Simulation summary

InGa5Sb6 in P3m1, -2% biaxial strain in the (10-10) plane / r2SCAN meta-GGA / lowest optical phonon at the zone centre (negative if imaginary): 26.06 cm⁻¹
AuGaSrZn2 in Imm2 / HSE06 hybrid DFT / lowest optical phonon at the zone centre (negative if imaginary): 60.07 cm⁻¹